Calculated properties

| crystal | system | method | remark | result |
|---|---|---|---|---|
| amorphous InGaZnO4 (cooled at 270 K/ps) | O atom (bonded to 2 In and 2 Zn; 2.85 Å from the defect) at interstitial H (charge +1; as a hydroxyl; nearest metals Zn at 2.3 Å, In at 2.6 Å, Ga at 2.6 Å, Zn at 2.7 Å and In at 3.0 Å) | HSE06 on r²SCAN geometries | such values missed their lab check; a learned potential made the glass | ¹⁷O NMR quadrupolar coupling parameter C_Q 2.48 MHz |
| amorphous In-Ga-Zn oxide (In:Ga:Zn = 1:4:1) | O atom (bonded to 1 In and 2 Ga; 3.75 Å from the defect) at an O vacancy (charge +2; the missing O was bonded to 1 In and 2 Ga; nearest metals Ga at 1.7 Å, Ga at 2.1 Å, In at 2.8 Å, Zn at 3.0 Å and Ga at 3.4 Å) | r²SCAN | such values missed their lab check; a learned potential made the glass | ¹⁷O NMR quadrupolar coupling parameter C_Q 5.27 MHz; quadrupole asymmetry parameter η 0.61 |
| In-Ga-Zn oxide (amorphous, 2:1:1 metal atomic ratio) | O atom (bonded to 3 In and 1 Ga at 2.06 to 2.28 Å), quenched structure 1, no defects | LAK on r²SCAN geometries | such values missed their lab check; a learned potential made the glass | ¹⁷O NMR quadrupolar coupling parameter C_Q -1.81 MHz |